According to PET-OMat-S (machine-learned potential), tetragonal Co5PtCu (space group I4mm, no. 107) (remark: without LO-TO splitting) has a top optical phonon of 261 cm-1.
According to SevenNet-0 (machine-learned potential), hexagonal CuZnAs (space group P63mc, no. 186) (remark: without LO-TO splitting) has a top optical phonon of 223 cm-1.
At the SevenNet-l3i5 (machine-learned potential) level, cubic Mo4CoRh (space group F-43m, no. 216) (remark: without LO-TO splitting) shows a top optical phonon of 386 cm-1.
At the r2SCAN meta-GGA level, cubic In2Sn (space group Fm-3m, no. 225) (lattice parameters set to In2Ge values) (remark: without LO-TO splitting) shows a top optical phonon of 138 cm-1.
According to MACE-MPA-0 (machine-learned potential), orthorhombic Au3Zn (space group Immm, no. 71) (remark: without LO-TO splitting) has a top optical phonon of 136 cm-1.
According to MACE-MPA-0 (machine-learned potential), tetragonal Ta4Fe2NiPdSn4 (space group I-4, no. 82) (remark: without LO-TO splitting) has a top optical phonon of 252 cm-1.
At the HSE06 hybrid DFT level, tetragonal Ta3Mo5 (space group P4/mmm, no. 123) (remark: without LO-TO splitting) shows a top optical phonon of 286 cm-1.
At the GGA-PBEsol level, tetragonal MgSn4Se5 (space group I4/m, no. 87) (remark: without LO-TO splitting) shows a top optical phonon of 202 cm-1.